| Crystal | Space group | Theory | Result |
|---|---|---|---|
| Ge₃Sn₂SiN₈ | R-3m, no. 166 | PBE | C33 446.0 GPa; C44 107.2 GPa; maximum zone-centre phonon frequency ω_max of the modelled cell 817.1 cm⁻¹; ΔE_mix vs. R-3m Ge₃Si₃N₈ and R-3m Ge₃Sn₃N₈ -12.27 meV per atom; Hill-averaged Poisson ratio 0.242; estimated Vickers hardness (empirical correlation) 18.94 GPa |
| ThRu3B2 | P6/mmm | r2SCAN | C33 403.5 GPa; C44 88.73 GPa; Hill-averaged Poisson ratio 0.303; longitudinal sound velocity vl (polycrystalline) 5.833 km s⁻¹; isotropic aggregate VS 3.101 km s⁻¹; ΘD (elastic) 433.2 K |
| Zn₄ZrP₂As₂ | P4/mmm, no. 123 | LDA | C33 185.7 GPa; C44 25.76 GPa |
| Hf₃Si₃N₈ | R3, no. 146 | PBEsol | C33 374.2 GPa; C44 71.93 GPa; Hill-averaged Poisson ratio 0.301; longitudinal sound velocity vl (polycrystalline) 5.840 km s⁻¹; isotropic aggregate VS 3.118 km s⁻¹; ΘD (elastic) 459.0 K |
| InBNSb | P3m1, no. 156 | PBEsol | C33 224.6 GPa; C44 28.45 GPa; Hill-averaged Poisson ratio 0.296; longitudinal sound velocity vl (polycrystalline) 4.967 km s⁻¹; isotropic aggregate VS 2.672 km s⁻¹; ΘD (elastic) 344.5 K |
| Zr₂TiSiO₈ | I-4m2, no. 119 | PBE | C33 398.9 GPa; C44 53.76 GPa; maximum zone-centre phonon frequency ω_max of the modelled cell 918.9 cm⁻¹; Hill-averaged Poisson ratio 0.337; longitudinal sound velocity vl (polycrystalline) 8.028 km s⁻¹; isotropic aggregate VS 3.985 km s⁻¹ |
| MoCrS₂Se₂ | P3m1, no. 156 | r2SCAN+rVV10 | C33 36.14 GPa; C44 7.80 GPa; Hill-averaged Poisson ratio 0.266 |
| Ta3WN4 | P-6m2 | PBE | C33 731.0 GPa; C44 175.6 GPa; Hill-averaged Poisson ratio 0.251 |
| GeBiSbTe4 | R3m | LDA | C33 55.14 GPa; C44 37.42 GPa; Hill-averaged Poisson ratio 0.224 |
| kesterite-type Cu₂ZnGeSe₄ | - | LDA | C33 102.8 GPa; C44 43.76 GPa |
| InAlTe2 | P-6m2 | rev-vdW-DF2 | C33 30.15 GPa; C44 8.41 GPa; maximum zone-centre phonon frequency ω_max of the modelled cell 416.7 cm⁻¹; Hill-averaged Poisson ratio 0.250 |
| SnGe2Se2Te | P3m1 | PBE | C33 34.93 GPa; C44 23.50 GPa; Hill-averaged Poisson ratio 0.235; longitudinal sound velocity vl (polycrystalline) 3.295 km s⁻¹; isotropic aggregate VS 1.939 km s⁻¹; ΘD (elastic) 214.4 K |
| K₂MgH₂F₂ | I4/mmm, no. 139 | PBE+D3(BJ) | C33 53.48 GPa; C44 15.58 GPa; Hill-averaged Poisson ratio 0.238; longitudinal sound velocity vl (polycrystalline) 5.485 km s⁻¹; isotropic aggregate VS 3.214 km s⁻¹; ΘD (elastic) 423.3 K |
| Hf₅TiN₆ | P-3m1, no. 164 | PBE | C33 424.5 GPa; C44 193.7 GPa; Hill-averaged Poisson ratio 0.246 |
| WC-type ZrTe | - | PBE | C33 186.4 GPa; C44 101.2 GPa |
| ZrNb₃C₂N₂ | P3m1, no. 156 | PBEsol | C33 586.3 GPa; C44 112.8 GPa; Hill-averaged Poisson ratio 0.284; longitudinal sound velocity vl (polycrystalline) 8.005 km s⁻¹; isotropic aggregate VS 4.399 km s⁻¹; ΘD (elastic) 656.0 K |
| BaSrZr₂O₆ | I-42m, no. 121 | PBE | C33 304.6 GPa; C44 83.32 GPa; Hill-averaged Poisson ratio 0.244; longitudinal sound velocity vl (polycrystalline) 6.798 km s⁻¹; isotropic aggregate VS 3.955 km s⁻¹; ΘD (elastic) 531.3 K |
| NaBiTiSnO₆ | R3, no. 146 | PBEsol | C33 196.3 GPa; C44 70.55 GPa; maximum zone-centre phonon frequency ω_max of the modelled cell 748.9 cm⁻¹; ΔE_mix vs. R3 NaBiTi₂O₆ and R3 NaBiSn₂O₆ 15.07 meV per atom; Hill-averaged Poisson ratio 0.293; longitudinal sound velocity vl (polycrystalline) 5.894 km s⁻¹ |
| Pd₂AgSn₂ | P3m1, no. 156 | PBEsol | C33 183.9 GPa; C44 29.66 GPa; Hill-averaged Poisson ratio 0.368; longitudinal sound velocity vl (polycrystalline) 4.108 km s⁻¹; isotropic aggregate VS 1.879 km s⁻¹; ΘD (elastic) 236.0 K |
| SnGeSi₄ | P3m1, no. 156 | PBE | C33 153.6 GPa; C44 43.06 GPa; Hill-averaged Poisson ratio 0.217; estimated Vickers hardness (empirical correlation) 7.361 GPa; longitudinal sound velocity vl (polycrystalline) 6.114 km s⁻¹; isotropic aggregate VS 3.675 km s⁻¹ |
| AgInSe2 | P3m1 | PBEsol | C33 73.98 GPa; C44 8.41 GPa |
| KRbSn₂O₃ | R-3m, no. 166 | r2SCAN | C33 42.97 GPa; C44 17.16 GPa; maximum zone-centre phonon frequency ω_max of the modelled cell 714.1 cm⁻¹; Hill-averaged Poisson ratio 0.181; longitudinal sound velocity vl (polycrystalline) 3.775 km s⁻¹; isotropic aggregate VS 2.356 km s⁻¹ |
| Mg3ZnI8 | P-3m1 | LDA | C33 38.94 GPa; C44 10.67 GPa; maximum zone-centre phonon frequency ω_max of the modelled cell 275.5 cm⁻¹; ΔE_mix vs. P-3m1 MgI₂ and P-3m1 ZnI₂ 4.484 meV per atom; Hill-averaged Poisson ratio 0.279 |
| K₂Pb₂Si₂O₇ | P-3, no. 147 | PBE | C33 57.11 GPa; C44 13.22 GPa; Hill-averaged Poisson ratio 0.273; longitudinal sound velocity vl (polycrystalline) 3.731 km s⁻¹; isotropic aggregate VS 2.086 km s⁻¹; ΘD (elastic) 267.8 K |
| BeTiNi2 | P4/mmm | PBEsol | C33 280.6 GPa; C44 109.7 GPa |
| LiTlGe | P6₃mc, no. 186 | PBEsol | C33 76.29 GPa; C44 18.55 GPa |
| TiMoN | I4₁md, no. 109 | PBEsol | C33 171.5 GPa; C44 91.43 GPa |
| ScZnAlO₄ | R3m, no. 160 | PBEsol | C33 301.7 GPa; C44 62.78 GPa |
| SnGeSeTe | R3m, no. 160 | PBEsol | C33 56.43 GPa; C44 41.10 GPa; Hill-averaged Poisson ratio 0.226; longitudinal sound velocity vl (polycrystalline) 3.682 km s⁻¹; isotropic aggregate VS 2.192 km s⁻¹; ΘD (elastic) 243.1 K |
| Hf₂TiCN₂ | P3m1, no. 156 | PBEsol | C33 479.8 GPa; C44 205.2 GPa; Hill-averaged Poisson ratio 0.221; longitudinal sound velocity vl (polycrystalline) 6.776 km s⁻¹; isotropic aggregate VS 4.056 km s⁻¹; ΘD (elastic) 601.3 K |
| BaCuRuAs₂ | I-4m2, no. 119 | PBE | C33 81.70 GPa; C44 29.43 GPa; Hill-averaged Poisson ratio 0.342; longitudinal sound velocity vl (polycrystalline) 3.750 km s⁻¹; isotropic aggregate VS 1.837 km s⁻¹; ΘD (elastic) 220.2 K |
| Cd₃HgZn₄Se₈ | R3m, no. 160 | PBE | C33 90.69 GPa; C44 17.22 GPa; maximum zone-centre phonon frequency ω_max of the modelled cell 197.4 cm⁻¹; ΔE_mix vs. R3m CdZnSe₂ and R3m HgZnSe₂ 0.386 meV per atom; Hill-averaged Poisson ratio 0.326; longitudinal sound velocity vl (polycrystalline) 3.656 km s⁻¹ |